Computed values

[Co(C2H3O2)3(H2O)3]− in water, octahedral, quartet, ligand bound by 3 carboxyl O; ligand, in any protonation state: acetate / ωB97M-V/SMD//B3LYP-D4 with 12 explicit outer waters / total intrinsic atomic orbital charge on the outer waters: -0.35 e
aqueous-phase [Fe(C2H3O2)(OH)(H2O)4], octahedral, quintet, ligand bound by 1 carboxyl O; ligand, in any protonation state: acetate / ωB97M-V/SMD//B3LYP-D4 with 12 explicit outer waters (remark: a structure keeps a stray imaginary mode) / total intrinsic atomic orbital charge on the outer waters: -0.13 e